First-principles data

Compound  Space group  System  Method  Result
L11 CuPt  R-3m, #166  Fe dopant on a Cu site, 1 in 16  r²SCAN  DOS within ~0.4 eV of E_F 0.516 states/eV per atom; DOS spin polarization near E_F -12.68 %; net magnetic moment of the simulation cell (spin only) 4.015 Bohr magnetons; largest atomic spin magnetic moment 3.448 Bohr magnetons
W2TaTi  P4mm, #99  neutral W-on-Ti antisite defect, 32-atom cell  r²SCAN+SOC  DOS within ~0.4 eV of E_F 0.959 states/eV per atom
MoNbTa2Se8  P-6m2, #187  -  SG4  DOS within ~0.4 eV of E_F 0.539 states/eV per atom
FePtMn6  P-6m2  -  PBEsol  DOS within ~0.4 eV of E_F 1.153 states/eV per atom
Mg5Pd4In4  P-1  neutral B interstitial, 26-atom cell  HSE06  DOS within ~0.4 eV of E_F 0.263 states/eV per atom
AlAu2Ca  Pnma, #62  -  mBEEF  DOS within ~0.4 eV of E_F 0.329 states/eV per atom
Pt3Mg  Cmmm, #65  -  HSE06  DOS within ~0.4 eV of E_F 0.529 states/eV per atom
Cr7Mo6  R-3m, #166  -  r²SCAN  DOS within ~0.4 eV of E_F 1.055 states/eV per atom
L12 Cu3Au  Pm-3m, #221  Ni dopant on an Au site, 1 in 8  N12  DOS within ~0.4 eV of E_F 0.278 states/eV per atom
TiWNb2C4  R3m, #160  neutral Ti-on-W antisite defect, 32-atom cell  r²SCAN+SOC  DOS within ~0.4 eV of E_F 0.310 states/eV per atom
NiPt2Co  Pmm2, #25  neutral missing Pt atom (next to 4 Co, 2 Ni and 6 Pt), 32-atom cell  PBEsol  DOS within ~0.4 eV of E_F 1.294 states/eV per atom; DOS spin polarization near E_F -46.00 %; net magnetic moment of the simulation cell (spin only) 25.86 Bohr magnetons; largest atomic spin magnetic moment 1.970 Bohr magnetons
CuYSi  Pmmm, #47  neutral B interstitial, 24-atom cell  MS-B86bl  DOS within ~0.4 eV of E_F 0.459 states/eV per atom